- Ni₄TeSSe₆ [No. 8]: MACE-MPA-0 (machine-learned potential) (remark: doubtful: it includes the strain energy of another functional's geometry) Ni₂TeSe₃–Ni₂SSe₃ mixing energy (C2/m endmembers as reference) 4.973 meV per atom
- MgCo₃Al₂ [No. 123], (110) surface plane, t_film = 6.1 Å: DFT-r2SCAN (remark: doubtful) WF 4.37 eV
- ScTe [No. 194], Bi(Sc), 1 in every 16 substituted: DFT-PBEsol density of states within about 0.4 eV of the Fermi energy 0.659 states/eV per atom
- CuGa2AsTe2, (100) film, about 10 Å thick (on the ordered crystal's own axes), with P for the outermost As: DFT-PBEsol mean nearest-neighbor separation 2.470 angstrom, thickness d from the bottommost to the topmost atom 8.865 angstrom, nearest-neighbour separation between a substitutional atom and the host film 2.364 angstrom
- NbMo5Pt2 [P-4m2]: DFT-r2SCAN density of states within about 0.4 eV of the Fermi energy 1.020 states/eV per atom
- La₈Sb₅S₃ [No. 166]: DFT-r2SCAN V/N 31.6 A^3/atom
- ordered In₀.₂₅Al₀.₇₅As [No. 25]: DFT-r2SCAN VRH shear modulus G 40.53 GPa, VRH Young's modulus 102.3 GPa, νH 0.262, empirically predicted hardness HV 6.120 GPa, polycrystalline P-wave velocity 5.425 km s⁻¹, transverse elastic wave velocity in the polycrystal 3.083 km s⁻¹
- Ag₇Cu₂ [No. 164]: DFT-PBEsol density of states within about 0.4 eV of the Fermi energy 0.273 states/eV per atom